First-principles data

## monoclinic Sr2ZrPbO6 (Pm, No. 6)
r²SCAN results
electron band mass: 0.67 m0

## rhombohedral Sr3Bi2S4Te2 (R-3m, No. 166)
HSE06+D3(BJ) results
electron band mass: 0.20 m0

## Ga4AlAs4N (P1)
LDA results
electron band mass: 0.06 m0

## CaTa2O6 (P4/mmm)
GGA-PBEsol results
remark: doubtful
electron band mass: 0.40 m0

## triclinic MgBiSbF12 (P1, No. 1)
r²SCAN+D3(BJ) results
electron band mass: 1.50 m0

## Mg4SnS4Te (R3m)
revTPSS results
remark: doubtful
electron band mass: 1.10 m0

## hexagonal La2TeSeH2 (P-6m2, No. 187)
LDA results
electron band mass: 0.32 m0

## Rb2TeBr3Cl3 (Cm)
GGA-PBEsol results
remark: doubtful
electron band mass: 0.51 m0

## orthorhombic ordered Mg0.75Cd0.25O (Pmm2, No. 25)
GGA-PBEsol results
electron band mass: 0.29 m0

## Li2RhO2F (P-3m1)
r²SCAN+D3(BJ) results
electron band mass: 1.35 m0

## ScPdAs (F-43m)
HSE results
electron band mass: 0.53 m0

## POCl (P4/nmm)
r²SCAN+D3(BJ) results
electron band mass: 0.29 m0

## monoclinic CdPSeTe2 (C2/m, No. 12)
rVV10 results
remark: doubtful
electron band mass: 0.30 m0

## orthorhombic Ba2SrO3 (Immm, No. 71)
GGA-PBEsol results
electron band mass: 0.50 m0

## rhombohedral In3Al4As7 (R3m, No. 160)
r²SCAN+D3(BJ)-ATM results
electron band mass: 0.09 m0

## orthorhombic ordered ZnS0.25Se0.5Te0.25 (Amm2, No. 38)
r²SCAN results
electron band mass: 0.15 m0